DFT results

| Compound | System | Functional | WF [eV] |
|---|---|---|---|
| MnFeP<sub>2</sub>Se<sub>6</sub> | nanosheet | r2SCAN | 5.06 |